Calculated properties

a-InGaZnO4 (cooling rate 270 K/ps), Ga atom (bonded to 4 O at 1.80 to 1.89 Å) (the lower in coupling of 2 such), melt-quench model no. 5, without defects by LAK on r2SCAN geometries (remark: such values missed their lab check; a learned potential made the glass) -> quadrupole coupling C_Q of ⁷¹Ga 16.0 MHz
amorphous In-Ga-O with In:Ga = 1:2, Ga atom (bonded to 4 O; 3.15 Å from the defect) at interstitial H (charge +1; as a hydroxyl; nearest metals Ga at 2.4 Å, Ga at 2.5 Å, In at 2.6 Å, In at 2.9 Å and In at 3.1 Å) by LAK on r2SCAN geometries (remark: such values missed their lab check; a learned potential made the glass) -> quadrupole coupling C_Q of ⁷¹Ga 20.9 MHz